SiO<sub>2</sub> on biaxially strained Si<sub>0.75</sub>Ge<sub>0.25</sub>(110) (in-plane lattice constant of Si), Si dangling bond (backed by three Si, a centre of the Pb family) near the interface, 0.9 Å into the Si0.75Ge0.25 from interface 1, total charge +1, reaction: Si-H + H in a bond of the channel → bare Si + H2 / DFT (r2SCAN) (remark: one path at one site in one model; the same calculation in HSE06 missed its lab check) / E<sub>initial</sub> w.r.t. isolated dangling bond (q = 0) + H<sub>2</sub>(g) + hole at the Si<sub>0.75</sub>Ge<sub>0.25</sub> VB edge 0.06 eV / E<sub>saddle</sub> w.r.t. isolated dangling bond (q = 0) + H<sub>2</sub>(g) + hole at the Si<sub>0.75</sub>Ge<sub>0.25</sub> VB edge 0.99 eV / final-state energy E<sub>FS</sub> measured from the separated neutral dangling bond, gas-phase H<sub>2</sub> and hole at the top of the Si<sub>0.75</sub>Ge<sub>0.25</sub> valence band 0.39 eV
Si dangling bond (Ge, O, Si back bonds) near the interface in HfO<sub>2</sub>/SiO<sub>2</sub>/Si<sub>0.75</sub>Ge<sub>0.25</sub>(001) strained to match Si, 0.6 Å into the Si0.75Ge0.25 from interface 1, the upper (001) face of Si0.75Ge0.25 against SiO2, total charge +1, reaction: Si-H + H in a bond of the channel → bare Si + H2 / HISS (remark: one path at one site in one model; the same calculation in HSE06 missed its lab check) / E<sub>initial</sub> w.r.t. isolated dangling bond (q = 0) + H<sub>2</sub>(g) + hole at the Si<sub>0.75</sub>Ge<sub>0.25</sub> VB edge -0.45 eV / E<sub>saddle</sub> w.r.t. isolated dangling bond (q = 0) + H<sub>2</sub>(g) + hole at the Si<sub>0.75</sub>Ge<sub>0.25</sub> VB edge 0.53 eV / final-state energy E<sub>FS</sub> measured from the separated neutral dangling bond, gas-phase H<sub>2</sub> and hole at the top of the Si<sub>0.75</sub>Ge<sub>0.25</sub> valence band -0.28 eV